{"formula": "lithium fluoride", "sg": "Fm-3m", "case": "sheared along [11-2] on (111), cell otherwise free to relax", "xc": "r²SCAN", "distance between the Li-F neighbours that the load stretches most (at 17.5% shear strain) [Å]": 2.111}